## Y2CuPO2 (P63/mmc)
r2SCAN results
formation enthalpy: -2.59 eV/atom

## MnCo$_6$B$_3$ (P6$_3$mc, #186)
r2SCAN results
formation enthalpy: -0.16 eV/atom

## Cu$_6$Au$_3$Ge (P2$_1$/m, #11)
r2SCAN results
formation enthalpy: 0.00 eV/atom

## Bi$_2$NiO$_6$ (P4$_2$/mnm, #136)
HSE06 results
formation enthalpy: -0.88 eV/atom

## ReB2-type WB2 (P63/mmc)
r2SCAN results
formation enthalpy: -0.37 eV/atom

## CmBN$_2$ (R$\bar{3}$c, #167)
r2SCAN results
formation enthalpy: -1.48 eV/atom

## Tc$_8$NiPd (Amm2, #38)
r2SCAN results
formation enthalpy: -0.05 eV/atom

## Fe2O3 (C2/m)
r2SCAN results
formation enthalpy: -1.60 eV/atom
lab value: Fe2O3 (hematite, R-3c): formation enthalpy -196.5 kcal/mol (298 K)

## ordered Sb$_2$Te$_{1.5}$Se$_{1.5}$ (Cm, #8)
r2SCAN+rVV10 results
formation enthalpy: -0.21 eV/atom

## CuW6N9 (P-62m)
r2SCAN results
formation enthalpy: -0.26 eV/atom

## PdSb$_{18}$Te$_9$ (P2/m, #10)
r2SCAN+rVV10 results
formation enthalpy: -0.06 eV/atom

## Na5Bi4S9 (I4/mmm)
r2SCAN+rVV10 results
formation enthalpy: -0.86 eV/atom

## Na4BiNb3O12 (R-3)
r2SCAN results
formation enthalpy: -2.35 eV/atom

## Ba$_2$HgO$_3$ (Immm, #71)
r2SCAN results
formation enthalpy: -2.00 eV/atom

## SbAsTe$_3$ (C2/m, #12)
r2SCAN+rVV10 results
formation enthalpy: -0.07 eV/atom

## Sc$_4$ZrN$_4$ (C2/m, #12)
revTPSS results
formation enthalpy: -1.84 eV/atom